Simulation summary

Within mBEEF, Ga₂Co₂Yb in I4/mmm is found to have an average DOS within approximately ±0.2 eV of the Fermi level of 0.415 states/eV per atom.
KDyTe2 in R-3m was studied in LDA, where its average DOS within approximately ±0.2 eV of the Fermi level equals 4.254 states/eV per atom, its average electron speed at the Fermi level equals 0.226 10⁵ m/s, its electron spin polarization in an energy window around EF equals -97.91 % and its maximum atom-resolved spin moment equals 4.738 μB.